In2Al4P5Sb [P3m1] by N12-SX => calculated bandgap 1.1 eV